Simulation summary

[r2SCAN+rVV10] melt-quenched amorphous Si0.55Y0.36Mg0.09O1.73 (remark: a learned potential made the glass): mean Born charge (Mg) = 2.06 e, mean Born charge (O) = -1.88 e, mean Born charge (Si) = 3.19 e, mean Born charge (Y) = 3.67 e
[r2SCAN+rVV10] melt-quenched amorphous Nb0.63Si0.24La0.13O2.25 (remark: a learned potential made the glass): mean Born charge (La) = 4.41 e, mean Born charge (Nb) = 5.68 e, mean Born charge (O) = -2.26 e, mean Born charge (Si) = 3.86 e
[r2SCAN+rVV10] melt-quenched amorphous Al0.4Si0.3Y0.3O1.65 (remark: a learned potential made the glass): mean Born charge (Al) = 2.76 e, mean Born charge (O) = -1.90 e, mean Born charge (Si) = 3.17 e, mean Born charge (Y) = 3.64 e
[r2SCAN+rVV10] melt-quenched amorphous Ge9Sb17Se64Te10 (remark: a learned potential made the glass): mean Born charge (Ge) = 2.61 e, mean Born charge (Sb) = 3.12 e, mean Born charge (Se) = -1.36 e, mean Born charge (Te) = 1.12 e
[r2SCAN+rVV10] melt-quenched amorphous Ga15Ge20Se65 (remark: a learned potential made the glass): mean Born charge (Ga) = 2.40 e, mean Born charge (Ge) = 2.45 e, mean Born charge (Se) = -1.31 e
[r2SCAN+rVV10] melt-quenched amorphous Al0.62Y0.15Zr0.13La0.1O1.565 (remark: a learned potential made the glass): mean Born charge (Al) = 2.74 e, mean Born charge (La) = 4.02 e, mean Born charge (O) = -2.07 e, mean Born charge (Y) = 3.64 e, mean Born charge (Zr) = 4.60 e
[r2SCAN+rVV10] melt-quenched amorphous Sb35Se38Te27 (remark: a learned potential made the glass): mean Born charge (Sb) = 3.52 e, mean Born charge (Se) = -2.35 e, mean Born charge (Te) = -1.25 e
[r2SCAN+rVV10] melt-quenched amorphous Hf0.66Si0.34O2 (remark: a learned potential made the glass): mean Born charge (Hf) = 4.74 e, mean Born charge (O) = -2.16 e, mean Born charge (Si) = 3.53 e
[r2SCAN+rVV10] amorphous Al59Ge41 oxide (remark: a learned potential made the glass): mean Born charge (Al) = 2.84 e, mean Born charge (Ge) = 3.38 e, mean Born charge (O) = -1.80 e
[r2SCAN+rVV10] melt-quenched amorphous Al0.52Ti0.26Zr0.13Bi0.09O1.695 (remark: a learned potential made the glass): mean Born charge (Al) = 3.05 e, mean Born charge (Bi) = 4.11 e, mean Born charge (O) = -2.22 e, mean Born charge (Ti) = 4.50 e, mean Born charge (Zr) = 4.99 e
[r2SCAN+rVV10] melt-quenched amorphous Si0.72Ba0.28OxNy (N/(N+O) = 0.4) (remark: a learned potential made the glass): mean Born charge (Ba) = 2.68 e, mean Born charge (N) = -2.24 e, mean Born charge (O) = -1.94 e, mean Born charge (Si) = 3.07 e
[r2SCAN+rVV10] melt-quenched amorphous Ge15S40Se16Te29 (remark: a learned potential made the glass): mean Born charge (Ge) = 2.78 e, mean Born charge (S) = -1.28 e, mean Born charge (Se) = -0.77 e, mean Born charge (Te) = 0.80 e
[r2SCAN+rVV10] melt-quenched amorphous Al0.63Si0.32B0.05OxNy (N/(N+O) = 0.33) (remark: a learned potential made the glass): mean Born charge (Al) = 2.76 e, mean Born charge (B) = 2.12 e, mean Born charge (N) = -2.20 e, mean Born charge (O) = -1.90 e, mean Born charge (Si) = 3.13 e
[r2SCAN+rVV10] melt-quenched amorphous Ta0.71Hf0.17Zr0.12O2.355 (remark: a learned potential made the glass): mean Born charge (Hf) = 5.18 e, mean Born charge (O) = -2.49 e, mean Born charge (Ta) = 6.10 e, mean Born charge (Zr) = 5.51 e
[r2SCAN+rVV10] melt-quenched amorphous (SnO2)0.98(Sb2O5)0.02 (remark: a learned potential made the glass): mean Born charge (O) = -2.09 e, mean Born charge (Sb) = 4.69 e, mean Born charge (Sn) = 4.20 e
[r2SCAN+rVV10] melt-quenched amorphous Si0.6Mg0.4O1.6 (remark: a learned potential made the glass): mean Born charge (Mg) = 2.04 e, mean Born charge (O) = -1.67 e, mean Born charge (Si) = 3.10 e